We ran PET-MAD-S 1.6 (machine-learned potential) on TaCu5 intermetallic in P-62m and found that its energy of formation is 0.10 eV per atom.
We ran SevenNet-l3i5 (machine-learned potential) on iridium indium oxide (IrInO4) in P21/c (remark: without LO-TO splitting) and found that its top optical phonon is 663 cm⁻¹.